{"compound": "orthorhombic VW₃C₄", "space_group": "Fmm2", "method": "PET-OMat-S (machine-learned potential)", "bulk modulus B_0 [GPa]": 352}
{"compound": "cubic CsRbMnI₆", "space_group": "F4̄3m", "method": "WC", "bulk modulus B_0 [GPa]": 19}